First-principles data

| Crystal | Space group | Functional | Remark | Highest zone-center phonon [cm⁻¹] |
|---|---|---|---|---|
| tetragonal Ba3Al2O6 | I4/mmm | MACE-MPA-0 (machine-learned potential) | without LO-TO splitting | 674 |